First-principles data

1. triclinic AlBrI2 [P-1, triclinic], at 8 GPa: DFT-r2SCAN computed electronic band gap 1.08 eV
2. Ir2Pd2CoNi3Si4 [Fmm2], +0.75% shear strain between [010] and [100]: DFT-r2SCAN mean density of states in a window of roughly ±0.4 eV centred on E_F 0.487 states/eV per atom, elastic strain energy 0.237 meV/atom, τ_shear 0.817 GPa
3. NbSn2Se2S4 [C2/m], -1.5% biaxial strain in the (001) plane: r²SCAN+D3(BJ) a 13.41 Å, unit-cell parameter b 3.543 Å, lattice parameter c 8.905 Å, crystallographic density D_x 4.969 g cm⁻³, nearest-neighbor distance averaged over all atoms 2.532 Å, smallest first-neighbour distance of sulfur 2.497 Å
4. Cr3Rh7 [C2/m]: DFT-r2SCAN (remark: not the ground state) E_form -0.12 eV atom⁻¹
5. Mn2FePtNi8 [Cm]: DFT-HSE06 net magnetization 1.43 μB per atom
6. monoclinic Cd6S2Se3Te [Cm, monoclinic], -0.8% biaxial strain in the (001) plane: DFT-HSE06 computed minimum direct band gap 1.222 eV, elastic strain energy 0.740 meV/atom, average in-plane stress (σ_xx + σ_yy)/2 (tensile > 0) -0.512 GPa
7. Li3AgI4 [Amm2]: PBEsol+U computed minimum direct band gap 2.680 eV
8. rhombohedral Ti3MoB4 [R-3m, rhombohedral]: DFT-PBEsol E_form -0.43 eV atom⁻¹
9. orthorhombic MnPt5Co6 [Cmmm, orthorhombic]: PET-OMat-S (machine-learned potential) E_form -0.09 eV atom⁻¹
10. tetragonal YHfCoGe2 [I-4m2, tetragonal]: DFT-r2SCAN (remark: doubtful: it includes the strain energy of another functional's geometry) E_form -0.59 eV atom⁻¹
11. monoclinic Cu2GeO3 [Cm, monoclinic]: HSE12 (remark: doubtful) computed minimum direct band gap 0.752 eV
12. monoclinic nickel monogermanide (NiGe) [C2/m, monoclinic], +0.5% biaxial strain in the (001) plane: DFT-HSE06 computed electronic band gap 0.00 eV
13. tetragonal antimonyl bromide (SbOBr) [P4/nmm, tetragonal]: rev-vdW-DF2 crystallographic density D_x 6.014 g cm⁻³, nearest-neighbor distance averaged over all atoms 2.553 Å, a 3.825 Å, lattice parameter c 8.214 Å, average distance from the Sb site to its 4 nearest neighbors 2.269 Å
14. hexagonal Co4Ni3Pd [P-6m2, hexagonal]: MACE-MPA-0 (machine-learned potential) V/N 11.6 Å³/atom
15. TiOF2 [C2/c]: PET-OMat-S (machine-learned potential) (remark: doubtful) V/N 14.1 Å³/atom
16. monoclinic C2H4O2SSe [Pc, monoclinic]: rVV10 CBM effective mass 0.99 m0
17. tetragonal AuGaTe2 [I-42d, tetragonal]: DFT-PBEsol compression modulus 56 GPa
18. tetragonal Zn4Cu3 [I4/mmm, tetragonal]: DFT-r2SCAN mean density of states in a window of roughly ±0.2 eV centred on E_F 0.225 states/eV per atom
19. tetragonal Ni2AuZn [I4/mmm, tetragonal], -2.25% biaxial strain in the (001) plane: DFT-r2SCAN lattice strain Δd/d_0 of the (001) planes 3.718 %
20. orthorhombic NiAu8In5 [Amm2, orthorhombic]: DFT-r2SCAN computed electronic band gap 0.00 eV
21. orthorhombic Nb3MoAl4 [Pmm2, orthorhombic]: DFT-PBEsol V/N 16.5 Å³/atom
22. orthorhombic Eu2Co3RuSi4 [C222, orthorhombic], +3% uniaxial strain along [010], other dimensions held: DFT-r2SCAN net magnetization 1.37 μB per atom
23. monoclinic CaNaAuGeS4 [C2, monoclinic], -1.5% biaxial strain in the (010) plane: sX-LDA computed minimum direct band gap 2.468 eV
24. monoclinic Pb3GeTeSSe2 [C2/m, monoclinic]: MACE-MPA-0 (machine-learned potential) (remark: without LO-TO splitting) highest optical phonon frequency at Γ 194 1/cm